gaseous RuCl3(OH), name: trichloro(hydroxo)ruthenium / ωB97M-V//ωB97X-D3(BJ) / Ru 4d character of the vertically ionized orbital: 58 % / Cl 3p character of the vertically ionized orbital: 38 % / rms radius of the orbital vacated by ionization without geometry relaxation: 1.7 angstrom
gaseous RuF2(CO), name: carbonyldifluororuthenium / ωB97M-V//ωB97X-D3(BJ) / Ru 4d character of the vertically ionized orbital: 59 % / F 2p character of the vertically ionized orbital: 27 % / O 2p character of the vertically ionized orbital: 8 % / rms radius of the orbital vacated by ionization without geometry relaxation: 1.5 angstrom
gaseous Ru(CO)4(N2), name: tetracarbonyl(dinitrogen)ruthenium / ωB97M-V//ωB97X-D3(BJ) / Ru 4d character of the vertically ionized orbital: 52 % / C 2p character of the vertically ionized orbital: 19 % / O 2p character of the vertically ionized orbital: 14 % / C 2s character of the vertically ionized orbital: 10 % / residual weight of the vertically ionized orbital after projecting out the occupied free-atom shells: 4 % / rms radius of the orbital vacated by ionization without geometry relaxation: 1.8 angstrom
gaseous RuCpEt(CO)2, name: dicarbonyl(cyclopentadienyl)(ethyl)ruthenium / ωB97M-V//ωB97X-D3(BJ) / Ru 4d character of the vertically ionized orbital: 43 % / C 2p character of the vertically ionized orbital: 41 % / O 2p character of the vertically ionized orbital: 10 % / rms radius of the orbital vacated by ionization without geometry relaxation: 2.0 angstrom
gaseous Ru(PhEt)(chd), name: (1,3-cyclohexadiene)(ethylbenzene)ruthenium / ωB97M-V//ωB97X-D3(BJ) / Ru 4d character of the vertically ionized orbital: 50 % / C 2p character of the vertically ionized orbital: 42 % / rms radius of the orbital vacated by ionization without geometry relaxation: 1.9 angstrom
gaseous Ru(cod)(CO), name: carbonyl(1,5-cyclooctadiene)ruthenium / ωB97M-V//ωB97X-D3(BJ) / Ru 4d character of the vertically ionized orbital: 84 % / C 2p character of the vertically ionized orbital: 9 % / rms radius of the orbital vacated by ionization without geometry relaxation: 1.3 angstrom
gaseous Ru(NH2)3, name: triamidoruthenium / ωB97M-V//ωB97X-D3(BJ) / Ru 4d character of the vertically ionized orbital: 94 % / H 1s character of the vertically ionized orbital: 5 % / rms radius of the orbital vacated by ionization without geometry relaxation: 1.1 angstrom
gaseous Ru(CO)3(CNMe), name: tricarbonyl(methyl isocyanide)ruthenium / ωB97M-V//ωB97X-D3(BJ) / Ru 4d character of the vertically ionized orbital: 64 % / C 2p character of the vertically ionized orbital: 14 % / O 2p character of the vertically ionized orbital: 11 % / C 2s character of the vertically ionized orbital: 6 % / rms radius of the orbital vacated by ionization without geometry relaxation: 1.7 angstrom
gaseous Ru(allyl)Cl(CO)2, name: (allyl)dicarbonylchlororuthenium / ωB97M-V//ωB97X-D3(BJ) / Ru 4d character of the vertically ionized orbital: 55 % / Cl 3p character of the vertically ionized orbital: 25 % / C 2p character of the vertically ionized orbital: 11 % / O 2p character of the vertically ionized orbital: 6 % / rms radius of the orbital vacated by ionization without geometry relaxation: 1.8 angstrom
gaseous Ru(acac), name: (acetylacetonato)ruthenium / ωB97M-V//ωB97X-D3(BJ) (remark: a ground state's spin is unsure) / Ru 4d character of the vertically ionized orbital: 92 % / O 2p character of the vertically ionized orbital: 5 % / rms radius of the orbital vacated by ionization without geometry relaxation: 1.2 angstrom
gaseous Ru(OAc)2, name: bis(acetato)ruthenium / ωB97M-V//ωB97X-D3(BJ) / Ru 4d character of the vertically ionized orbital: 90 % / C 2p character of the vertically ionized orbital: 6 % / rms radius of the orbital vacated by ionization without geometry relaxation: 1.3 angstrom
gaseous Ru(dmbd)(CO), name: carbonyl(2,3-dimethylbutadiene)ruthenium / ωB97M-V//ωB97X-D3(BJ) / Ru 4d character of the vertically ionized orbital: 92 % / rms radius of the orbital vacated by ionization without geometry relaxation: 1.2 angstrom
gaseous Ru(Me-amd)(CO), name: carbonyl(N,N'-dimethylacetamidinato)ruthenium / ωB97M-V//ωB97X-D3(BJ) / Ru 4d character of the vertically ionized orbital: 65 % / N 2p character of the vertically ionized orbital: 28 % / rms radius of the orbital vacated by ionization without geometry relaxation: 1.6 angstrom
gaseous Ru(CO)4(PMe3), name: tetracarbonyl(trimethylphosphine)ruthenium / ωB97M-V//ωB97X-D3(BJ) / Ru 4d character of the vertically ionized orbital: 48 % / C 2p character of the vertically ionized orbital: 21 % / O 2p character of the vertically ionized orbital: 16 % / C 2s character of the vertically ionized orbital: 10 % / residual weight of the vertically ionized orbital after projecting out the occupied free-atom shells: 5 % / rms radius of the orbital vacated by ionization without geometry relaxation: 1.8 angstrom
gaseous RuCl3, name: ruthenium trichloride / ωB97M-V//ωB97X-D3(BJ) / Ru 4d character of the vertically ionized orbital: 81 % / Ru 5s character of the vertically ionized orbital: 10 % / Cl 3p character of the vertically ionized orbital: 9 % / rms radius of the orbital vacated by ionization without geometry relaxation: 1.2 angstrom
gaseous Ru(dmae), name: (2-dimethylaminoethoxo)ruthenium / ωB97M-V//ωB97X-D3(BJ) (remark: a ground state's spin is unsure) / Ru 4d character of the vertically ionized orbital: 75 % / Ru 5s character of the vertically ionized orbital: 17 % / O 2p character of the vertically ionized orbital: 4 % / rms radius of the orbital vacated by ionization without geometry relaxation: 1.4 angstrom
gaseous Ru(acac)2, name: bis(acetylacetonato)ruthenium / ωB97M-V//ωB97X-D3(BJ) / Ru 4d character of the vertically ionized orbital: 80 % / O 2p character of the vertically ionized orbital: 12 % / rms radius of the orbital vacated by ionization without geometry relaxation: 1.3 angstrom